Simulation summary

a shorted capacitor of wurtzite AlN (0001) between Pt(111) electrodes, 8 cation planes thick, fcc Pt strained to fit the film, single domain, with 1/3 F added for each outermost cation at its top interface, polarized toward the top interface by LDA on r²SCAN+rVV10 geometries (remark: not checked against measurements; an electrode reconstructed; an electrode reconstructed in the reference capacitor) -> n-type Schottky barrier shift at the top interface with respect to the stoichiometric case -0.53 eV
short-circuited CoSi2/o-Hf0.5Zr0.5O2/CoSi2 heterostructure (polar Pca2_1 phase, Si-terminated electrodes, all layers (001)-oriented), 8 cation planes thick, ordered alloy, fluorite-type CoSi2 strained to fit the film, abrupt single-domain model, polarization counted from cubic fluorite, with 1 O added for each outermost cation at its top interface, polarized toward the top interface by PBEsol on r²SCAN+rVV10 geometries (remark: not checked against measurements; the electrode is strained by up to 5.1%; an electrode reconstructed) -> n-type Schottky barrier shift at the top interface with respect to the stoichiometric case -0.32 eV
zero-bias junction of FE ZrO2(001) (Pca2_1) with Ti-terminated TiN(111) on both sides, 8 cation planes thick, rock-salt TiN strained to fit the film, abrupt single-domain model, polarization counted from cubic fluorite, with 1/2 O added and 1/2 H added for each outermost cation at its top interface, polarized toward the top interface by r²SCAN+rVV10 (remark: not checked against measurements; a band edge is near the Fermi level in r2SCAN+rVV10, so carriers may spill into the film in the reference capacitor; electrons in the film probably pin an interface's barrier in the reference capacitor) -> n-type Schottky barrier shift at the top interface with respect to the stoichiometric case 0.42 eV
a shorted capacitor of polar (Pca21) Hf0.5Zr0.5O2 (001) between O-ended IrO2(100) electrodes, 8 cation planes thick, ordered alloy, rutile IrO2 strained to fit the film, abrupt single-domain model, polarization counted from cubic fluorite, with 1/2 O added and 1/2 H added for each outermost cation at its top interface, polarized away from the top interface by PBEsol on r²SCAN+rVV10 geometries (remark: not checked against measurements; the reference film became distorted at an interface) -> n-type Schottky barrier shift at the top interface with respect to the stoichiometric case 0.21 eV
ferroelectric o-phase (Pca21) HfO2 (001) layer between two grounded W (110) contacts, 8 cation planes thick, bcc W strained to fit the film, abrupt single-domain model, polarization counted from cubic fluorite, with 1 O added for each outermost cation at its top interface, polarized away from the top interface by TASK on r²SCAN+rVV10 geometries (remark: not checked against measurements) -> n-type Schottky barrier shift at the top interface with respect to the stoichiometric case 0.36 eV
wurtzite-type Al0.67Sc0.33N(0001) capacitor with Ti-terminated TiN(111) electrodes at zero bias, 8 cation planes thick, ordered alloy with zigzag chains of the rarer cation, rock-salt TiN strained to fit the film, single domain, with Mg in place of all the outermost cations at its top interface, polarized toward the top interface by LDA on r²SCAN+rVV10 geometries (remark: not checked against measurements; the electrode is strained by up to 5.6%; an interface reacted) -> n-type Schottky barrier shift at the top interface with respect to the stoichiometric case -0.60 eV
ferroelectric o-phase (Pca21) Hf0.5Zr0.5O2 (001) layer between two grounded W (110) contacts, 8 cation planes thick, ordered alloy, bcc W strained to fit the film, abrupt single-domain model, polarization counted from cubic fluorite, with Nb in place of all the outermost cations and 1/2 O added for each outermost cation at its top interface, polarized toward the top interface by PBEsol on r²SCAN+rVV10 geometries (remark: not checked against measurements) -> n-type Schottky barrier shift at the top interface with respect to the stoichiometric case -0.36 eV
a shorted capacitor of tetragonal (P4mm) BaTiO3 (001) between Pt(001) electrodes, 17 cation planes thick, ending in BaO, fcc Pt strained to fit the film, abrupt single-domain model, with Pb in place of all the outermost cations at its top interface, polarized away from the top interface by RPBE on r²SCAN+rVV10 geometries (remark: not checked against measurements) -> n-type Schottky barrier shift at the top interface with respect to the stoichiometric case 0.21 eV
ferroelectric o-phase (Pca21) Hf0.5Zr0.5O2 (001) layer between two grounded Mo (110) contacts, abrupt-interface single-domain slab with 8 cation planes, ordered cation arrangement, film lattice imposed in plane on bcc Mo, zero of polarization at cubic fluorite, 1/2 O inserted at the top interface per topmost cation, P toward the top electrode by TASK on r²SCAN+rVV10 geometries (remark: not checked against measurements) -> n-type Schottky barrier shift at the top interface with respect to the stoichiometric case 0.05 eV
a shorted capacitor of polar (Pca21) Hf0.5Zr0.5O2 (001) between Ti-ended TiN(111) electrodes, 8 cation planes thick, ordered alloy, rock-salt TiN strained to fit the film, abrupt single-domain model, polarization counted from cubic fluorite, with 1/2 O added for each outermost cation at its top interface, polarized toward the top interface by r²SCAN+rVV10 (remark: not checked against measurements; electrons in the film probably pin an interface's barrier; the reference film became distorted at an interface) -> n-type Schottky barrier shift at the top interface with respect to the stoichiometric case 0.09 eV
ferroelectric o-phase (Pca21) Hf0.5Zr0.5O2 (111) layer between two grounded Ru (0001) contacts, 6 cation planes thick, ordered alloy, hcp Ru strained to fit the film, abrupt single-domain model, polarization counted from cubic fluorite, with Ge in place of all the outermost cations at its top interface, polarized toward the top interface by r²SCAN+rVV10 (remark: not checked against measurements; the film became distorted at an interface) -> n-type Schottky barrier shift at the top interface with respect to the stoichiometric case 0.28 eV
Rh(111)/Pca2_1-Hf0.5Zr0.5O2(111)/Rh(111) junction in short circuit, 6 cation planes thick, ordered alloy, fcc Rh strained to fit the film, abrupt single-domain model, polarization counted from cubic fluorite, with 1/2 O added for each outermost cation at its top interface, polarized toward the top interface by r²SCAN+rVV10 (remark: not checked against measurements) -> n-type Schottky barrier shift at the top interface with respect to the stoichiometric case 0.68 eV
shorted metal/Al0.67Sc0.33N/metal structure ((0001)-oriented wurtzite film, Ru(0001) electrodes), 8 cation planes thick, ordered alloy with zigzag chains of the rarer cation, hcp Ru strained to fit the film, abrupt single-domain model, with 2/3 N added for each outermost cation at its top interface, polarized toward the top interface by r²SCAN+rVV10 (remark: not checked against measurements) -> n-type Schottky barrier shift at the top interface with respect to the stoichiometric case 0.36 eV
a shorted capacitor of polar (Pca21) Hf0.5Zr0.5O2 (001) between Ta-ended TaN(111) electrodes, 8 cation planes thick, ordered alloy, rock-salt TaN strained to fit the film, abrupt single-domain model, polarization counted from cubic fluorite, with 1/2 F added for each outermost cation at its top interface, polarized away from the top interface by PBEsol on r²SCAN+rVV10 geometries (remark: not checked against measurements; an electrode reconstructed; an electrode reconstructed in the reference capacitor) -> n-type Schottky barrier shift at the top interface with respect to the stoichiometric case 0.29 eV
ferroelectric o-phase (Pca21) HfO2 (001) layer between two grounded Mo (110) contacts, 8 cation planes thick, bcc Mo strained to fit the film, abrupt single-domain model, polarization counted from cubic fluorite, with 1 O removed for each outermost cation at its top interface, polarized toward the top interface by PBEsol on r²SCAN+rVV10 geometries (remark: not checked against measurements) -> n-type Schottky barrier shift at the top interface with respect to the stoichiometric case -1.55 eV
a shorted capacitor of polar (Pca21) Hf0.5Zr0.5O2 (001) between RuAl(110) electrodes, 8 cation planes thick, ordered alloy, CsCl-type RuAl strained to fit the film, abrupt single-domain model, polarization counted from cubic fluorite, with 1/2 N added for each outermost cation at its top interface, polarized away from the top interface by PBEsol on r²SCAN+rVV10 geometries (remark: not checked against measurements) -> n-type Schottky barrier shift at the top interface with respect to the stoichiometric case 0.13 eV
Pt(111)/Pca2_1-Hf0.5Zr0.5O2(111)/Pt(111) junction in short circuit, 6 cation planes thick, ordered alloy, fcc Pt strained to fit the film, abrupt single-domain model, polarization counted from cubic fluorite, with 1/2 H added for each outermost cation at its top interface, polarized away from the top interface by TASK on r²SCAN+rVV10 geometries (remark: not checked against measurements; an electrode reconstructed in the reference capacitor) -> n-type Schottky barrier shift at the top interface with respect to the stoichiometric case -0.37 eV
ferroelectric o-phase (Pca21) HfO2 (111) layer between two grounded Ru (0001) contacts, 6 cation planes thick, hcp Ru strained to fit the film, abrupt single-domain model, polarization counted from cubic fluorite, with 1/2 O added and 1/2 H added for each outermost cation at its top interface, polarized away from the top interface by LDA on r²SCAN+rVV10 geometries (remark: not checked against measurements) -> n-type Schottky barrier shift at the top interface with respect to the stoichiometric case 0.37 eV
a shorted capacitor of polar (Pca21) ZrO2 (001) between Mo(110) electrodes, 8 cation planes thick, bcc Mo strained to fit the film, abrupt single-domain model, polarization counted from cubic fluorite, with 1/2 O removed and 1/2 N added for each outermost cation at its top interface, polarized toward the top interface by LDA on r²SCAN+rVV10 geometries (remark: not checked against measurements) -> n-type Schottky barrier shift at the top interface with respect to the stoichiometric case -0.64 eV